Simulation summary

Cu₂O (space group Pn3̄m, cubic), point defect W(Cu), using elemental reference phases for the atomic chemical potentials by rev-vdW-DF2 with HSE06 band edges (remark: not checked against measurements) → E_form (EF at midgap) 1.88 eV, defect charge state q (EF at midgap) 1 e
gas-phase ion-pair formation e⁻ + Nb(OEt)5 → Nb(OEt)4⁺ + OEt⁻ + e⁻ by PBE0-D3(BJ)//ωB97X-D3(BJ) (remark: not checked against measurements) → thermochemical threshold at 0 K 6.93 eV
OH-terminated α-cristobalite SiO₂(101) bearing 4.9 single Si–OH groups per square nanometer, N atom (in Cl2H2NSi; bonded to 2 H and Si; accepting an H bond from O, donating an H bond to O) of the adsorbed product of the step O-SiCl3* + NH3 → O-SiCl2(NH2)* + HCl (earlier: SiCl4 binds at O-H and loses Cl as HCl), 0.61 nm⁻² coverage by PBEsol ΔSCF on r2SCAN+rVV10 geometries (remark: its lab check passed, but had no case like this; the product may have lower forms) → N 1s core-level binding energy (CLBE, from the surface's pre-adsorption vacuum level, aligned to one measured peak) 405.03 eV
WF6 adsorbed on bare α-Al2O3(0001), coverage 0.73 per nm², reacted: split into WF4 (on Al and O) and 2 × F (on Al), 2 W-F bonds opened by RPBE-D3//r2SCAN+rVV10 (remark: not checked against measurements; other products may be lower) → reactive adsorption energy E_ads vs. gas-phase adsorbate (more negative = stronger binding) -3.21 eV
diamond cubic Si (space group Fd3̄m, cubic), (In(Si)–V(Si)) defect complex, charge 0, spin 1/2, about C2h symmetry, nucleus: Si with 3 Si at 2.34 to 2.39 Å and 1 In at 2.86 Å, 3.81 Å from the atom with the most spin, mean of 4 alike by PBEsol on HSE06 geometries (remark: sensitive to the k-mesh) → Voronoi spin population of the atom 0.044 electrons
an O vacancy with added S near the interface of amorphous Al2O3 on amorphous InGaZnO4, 0.7 Å into the amorphous InGaZnO4 from interface 2 by HISS (remark: one site in one model; a metastable level in HSE06; the same calculation in HSE06 missed its lab check) → (+1/0) charge transition level above the VBM of amorphous InGaZnO₄ 1.36 eV
amorphous 1:3:2 indium-gallium-zinc oxide, Zn atom (bonded to 4 O; to 5 O without the defect; 2.74 Å from the defect) at an O vacancy (charge 0; the missing O was bonded to 1 In, 1 Ga and 2 Zn; nearest metals Ga at 1.4 Å, Zn at 1.4 Å, In at 2.5 Å, Zn at 2.7 Å and Zn at 3.4 Å) by r2SCAN meta-GGA (remark: not checked against measurements; a learned potential made the glass; with the core hole its sign may differ) → Zn 1s binding energy shift without final-state effects, relative to the Zn average in the defect-free film 0.60 eV, Zn 1s BE shift (initial state only, same atom, defective minus pristine) 0.41 eV
bare W(110), reaction [C2H5O]* + MoCl5 → Cl* + [C2H5O]MoCl4 at a full inhibitor layer of ethanol (bound by EtOH → C2H5O* + ½ H2; 6.7 per nm²), 1.48 nm² cell, gas at 10 Pa by transition-state theory on r2SCAN+rVV10 (remark: not checked against measurements; a lower path may exist; each molecule is taken to wait as the bound ion; from a constrained structure, not a true saddle; other bonds change too; with estimated vibrations) → log10 of the reverse rate constant in s⁻¹ at 400 °C 4.1